Calculations on a Ga atom (bonded to 4 O; 2.74 Å from the defect) at interstitial H (charge -1; as a hydroxyl; nearest metals Ga at 2.4 Å, In at 2.6 Å, In at 2.7 Å, Ga at 2.7 Å and Ga at 2.9 Å) in low-density a-InGaZnO₄ (ρ = 5.53 g/cm³) with r2SCAN meta-GGA (remark: not checked against measurements; a learned potential made the glass; metals trap two of the electrons, and in HSE06 such forms are almost never as stable as charge +1; without the cell's charged background, about 0.2 eV higher per unit of positive charge; with the core hole its sign may differ) yield an initial-state contribution to the Ga 1s binding energy shift from the average over Ga atoms in the defect-free film of 0.01 eV and an initial-state Ga 1s core-level shift (CLS) from the same atom's binding energy in the pristine structure of -0.04 eV.